First-principles data

When PdTiZr [P4/nmm] (slab: large) is calculated with r2SCAN (remark: +1.54 eV and +1.52 eV on other faces), the r²SCAN adsorption energy difference ΔE_H − ΔE_OH is 1.02 eV.